We ran hybrid DFT (HSE06) on the complex formed by As on a lattice site and a F interstitial defect (As(Si)–F(i)) in Si-I (charge +1, spin 1/2, about Cs symmetry, nucleus: Si with 1 F at 1.84 Å, 2 Si at 2.32 Å and 1 As at 2.40 Å, with the most spin) (remark: this charge is never the stable one; probably depends on the cell's size) and found that its site spin magnetisation (Voronoi-cell integration) is 0.248 electrons, its l = 0 projected spin population in the atom's PAW sphere is 0.019 electrons, its local p-channel spin population (PAW-sphere projection) is 0.068 electrons and its atomic d spin population ρd (PAW sphere) is 0.006 electrons.